LuLaN₂ [R3̄m, no. 166] was studied in HSE06, where its calculated E_g equals 0.86 eV.
ordered Hf₀.₂₅Zr₀.₇₅Se₁.₅Te₀.₅ [P3m1, no. 156] (ε_biax = -1.5% in the (0001) plane) was studied in rVV10 (remark: without LO-TO splitting), where its highest Γ-point phonon frequency equals 249 1/cm.